DFT results

PET-OMat-S+D3(BJ) (machine-learned potential) run on rhombohedral InSe, +2.4% biaxial strain in the (0001) plane, other dimensions held finished: lowest ω_opt(Γ) (< 0 if imaginary) = 40.31 cm⁻¹
PET-MAD-S 1.6 (machine-learned potential) run on hexagonal ZrO, +0.8% uniaxial strain along [1-100] finished: lowest ω_opt(Γ) (< 0 if imaginary) = 197.4 cm⁻¹